compound & symmetry & method & remark & magnetic moment [μB/atom] \\
\hline
half-Heusler FeZrTe & - & r²SCAN & - & 0.00 \\
Ni5Cu4Be4Ge & P4/mmm & r²SCAN & - & 0.00 \\
tetragonal LiAuGa$_{2}$Te$_{4}$ & I$\bar{4}$ & r²SCAN+rVV10 & - & 0.00 \\
tetragonal Sr$_{3}$PbS$_{4}$ & I4/mmm & r²SCAN+rVV10 & - & 0.00 \\
trigonal HgGa$_{2}$Ge$_{2}$Si$_{4}$Se$_{2}$ & P$\bar{3}$m1 & r²SCAN+rVV10 & - & 0.00 \\
BaMoO4 & I41/amd & r²SCAN & - & 0.00 \\
Mg9Si5 & P63/m & r²SCAN & - & 0.00 \\
orthorhombic Ca$_{2}$Cu$_{3}$Zn$_{8}$Al$_{6}$ & Cmcm & r²SCAN & - & 0.00 \\
CaMnO3 & Pnma & r²SCAN+U & - & 0.00 \\
Ru8Ga4Sn9 & C2/c & r²SCAN & - & 0.00 \\
hexagonal SrTa$_{4}$O$_{11}$ & P6$_{3}$22 & r²SCAN & - & 0.00 \\
orthorhombic CuAsS & Imm2 & r²SCAN+rVV10 & - & 0.00 \\
YMnGa & Pnma & r²SCAN & - & 0.00 \\
orthorhombic SrThOs$_{2}$Ir$_{2}$B$_{4}$ & F222 & r²SCAN & - & 0.00 \\
orthorhombic ordered Ge$_{0.9}$Si$_{0.1}$ & Imm2 & r²SCAN & - & 0.00 \\
cubic Ti$_{3}$Tl & Pm$\bar{3}$n & r²SCAN & - & 0.00 \\
Lu2W2O9 & Cmce & r²SCANh & - & 0.00 \\
TiTa13C7 & P3 & r²SCAN & - & 0.00 \\
trigonal Ba$_{4}$Ni$_{3}$O$_{9}$ & P321 & r²SCAN+U & the magnetic order is undecided & 0.12 \\
cubic BaAgCrTeO$_{6}$ & F$\bar{4}$3m & r²SCAN & - & 0.00 \\
V3MoN4 & P-6m2 & r²SCAN & - & 0.00 \\
hexagonal Ti$_{3}$N & P6$_{3}$22 & r²SCAN & - & 0.00 \\
triclinic Sn$_{2}$TeS$_{3}$Cl$_{2}$ & P1 & r²SCAN+rVV10 & - & 0.00 \\
tetragonal ZnBe$_{3}$Te$_{4}$ & I$\bar{4}$2m & r²SCAN & - & 0.00 \\